First-principles data

Sb3InGa2Se6Te3, sheet by PBEsol (remark: doubtful: the cell and its end members may not have kept one structure) -> energy of mixing from SbGaSe2Te and SbInSe2Te as such sheets -1.296 meV/atom